Calculated properties

MgCu2SiSSe3 [Cm] | PET-OMat-S+D3(BJ) (machine-learned potential) | lowest optical phonon at the zone centre (negative if imaginary) 49.65 cm⁻¹
LiAg2NbSe4 [P-42m], Va_Nb^× defect, relative to the pure elements, supercell of 32 atoms | DFT-LDA (remark: doubtful: it includes the strain energy of another functional's geometry) | formation energy 5.40 eV